Calculated properties

| formula | symmetry | case | method | remark | result |
|---|---|---|---|---|---|
| VWTa2S8 | P3m1 | neutral sulfur monovacancy (v_S) (site 1 of 8), vs. pure elements, 36 atoms/cell | rVV10 | - | formation energy 2.96 eV |
| ZrTiCN | R3m | - | optB86b-vdW | - | D(E) averaged from about 0.4 eV below to about 0.4 eV above EF 0.307 states/eV per atom |
| Ni6FeCr | P4/mmm | neutral nickel-on-iron antisite defect (Ni_Fe), vs. pure elements, 32 atoms/cell | PET-OMat-S (machine-learned potential) | - | formation energy 0.36 eV |
| BaSrPtSi | R3m | - | DFT (PBEsol) | - | V/N 33.6 Å^3/atom |
| VTi2CN2 | I4mm | carbon-site phosphorus (P_C), on 1 of 5 sublattice sites | r2SCAN+rVV10 | - | D(E) averaged from about 0.4 eV below to about 0.4 eV above EF 0.495 states/eV per atom |
| orthorhombic ZnGeN2 | - | (0 1 0) surface plane, thickness t = 16.0 Å | vdW-DF-cx | - | E_vac − E_CBM 4.17 eV |
| ZnNi2V | P4/mmm | - | PET-OMat-S (machine-learned potential) | - | softest optical mode frequency at q = 0 (negative if unstable) 145.3 1/cm |
| In2Se | Cmcm | (0 0 1) surface plane, thickness t = 9.0 Å | DFT (PBEsol) | - | workfunction 4.00 eV |
| ordered Hf1.5Ti0.5Pd | P4mm | - | DFT (PBEsol) | without LO-TO splitting | highest-frequency Γ mode without LO–TO splitting 255 1/cm |
| PtRh | I41/amd | - | vdW-DF-cx | - | D(E) averaged from about 0.2 eV below to about 0.2 eV above EF 1.740 states/eV per atom; mean Fermi velocity ⟨vF⟩ 3.741 10⁵ m/s |
| Mg4Au3Bi | R-3m | neutral Au vacancy (7-fold site), 32-atom cell | r2SCAN meta-GGA | - | mean radial displacement of the defect's first coordination shell (positive outward) -0.008 Å; largest atomic shift in the host crystal 0.181 Å |
| GaInSSe | Cm | two-dimensional crystal, N = 3 layers | rev-vdW-DF2 | - | calculated band gap 1.32 eV |